Calculated properties

| Crystal | Symmetry | Functional | Excited-electron lifetime at 2 eV from one-shot GW [fs] | hot-electron inelastic mean free path at 2 eV calculated with G0W0 [nm] | hot-electron inelastic mean free path at 5 eV calculated with G0W0 [nm] | Quasihole lifetime at 2 eV from one-shot GW [fs] | Hole λ_inel (2 eV, G₀W₀) [nm] |
|---|---|---|---|---|---|---|---|
| ScTi₃N₄ | Cmmm | G0W0 from r²SCAN | 2.5 | 0.5 | 0.3 | 4.8 | 3.4 |